First-principles data

At the TM level, Hf substituting for Zr (14-fold site) in Zr6TiBi2 [P-62m] (8.33% Hf) shows a D(E) averaged from about 0.4 eV below to about 0.4 eV above E_F of 0.795 states/eV per atom.
According to r²SCAN+D3(BJ), a neutral missing Hf atom (site 2 of 3) in trigonal Hf3S4Te2 [#156] (simulation box of 36 atoms) (remark: doubtful: the cell, or its vacuum, may be too small for this result) has a D(E) averaged from about 0.4 eV below to about 0.4 eV above E_F of 0.175 states/eV per atom.
According to WC, orthorhombic VCrGe2O8 [#44] has a D(E) averaged from about 0.4 eV below to about 0.4 eV above E_F of 0.259 states/eV per atom, a spin polarization near E_F of 98.87 % and a highest spin magnetic moment among all atomic sites of 2.061 Bohr magnetons.
At the r²SCAN+rVV10 level, a Na-on-Ni substitution (14-fold site) in rhombohedral Ti3Ni4 [#148] (on 1 of 16 sublattice sites) shows a D(E) averaged from about 0.4 eV below to about 0.4 eV above E_F of 0.859 states/eV per atom.